Computed values

## Y2O2(SO4) in C2/c, #15
r²SCAN results
bulk modulus B: 132 GPa

## Li2TaNbRu2Ge2 in P-4m2
r²SCAN results
energy above hull (E_hull): 0.0 meV atom⁻¹
atomisation energy per atom: 5.21 eV/atom
mass density: 9.38 g/cm^3
ΔEf with SOC: -0.469 eV/atom

## C11H15N5O3 in P-1, #2
HSE results
computed VBM–CBM gap: 3.89 eV

## LuFeO3 orthoferrite
r2SCAN+U results
Lu 5d PDOS per atom integrated over occupied states: 1.2
occupied Lu 5d band centre relative to the VBM: -3.19 eV
Lu 4f PDOS per atom integrated over occupied states: 14
occupied Lu 4f band centre relative to the VBM: -2.21 eV
Fe 3d PDOS per atom integrated over occupied states: 5.7
occupied Fe 3d band centre relative to the VBM: -5.42 eV

## W2NI8 in P-1, #2
r2SCAN+U+rVV10 results
N(EF): 0.24 per eV per atom

## Rb2HgV2O7 in R-3m, #166
r²SCAN results
closest V–O contact distance: 1.68 Å
closest Hg–O contact distance: 2.34 Å
closest Rb–O contact distance: 3.05 Å

## Na4Cu(P3O9)2·4H2O in P-1, #2
r²SCAN results
μ_Cu: 0.75 Bohr magnetons

## Cu2ZnO4 in I41/amd
r²SCAN results
energy above hull (E_hull): 36 meV atom⁻¹
atomisation energy per atom: 3.84 eV/atom
mass density: 5.57 g/cm^3

## C13H8BrClFNO in P-1
r2SCAN+rVV10 results
C 2p PDOS per atom integrated over occupied states: 2.6
occupied C 2p band centre relative to the VBM: -5.19 eV
H 1s PDOS per atom integrated over occupied states: 0.6
occupied H 1s band centre relative to the VBM: -6.34 eV
O 2p PDOS per atom integrated over occupied states: 4.6
occupied O 2p band centre relative to the VBM: -4.98 eV

## Fe2As3Se in Pm, #6
r²SCAN results
plasma energy: 2.11 eV
root-mean-square Fermi velocity: 3.74 ×10⁵ m/s
electrical resistivity times electron MFP: 43.8 ×10⁻¹⁶ Ω m²
minimum plasma energy ħω_p: 1.14 eV
maximum Drude plasma frequency: 3.17 eV
ρλ along the most favorable axis: 19.7 ×10⁻¹⁶ Ω m²

## Tl4PbCdO8 in R3m
r²SCAN results
plasma energy: 0.35 eV
root-mean-square Fermi velocity: 1.69 ×10⁵ m/s
electrical resistivity times electron MFP: 728 ×10⁻¹⁶ Ω m²
minimum plasma energy ħω_p: 0.32 eV
maximum Drude plasma frequency: 0.37 eV
ρλ along the most favorable axis: 666 ×10⁻¹⁶ Ω m²

## MgCu4ZnIn2 in P4/mmm, #123
r²SCAN results
real part of the dielectric constant at a wavelength of 633 nm: -7.4
imaginary relative permittivity (2nk) at 633 nm: 29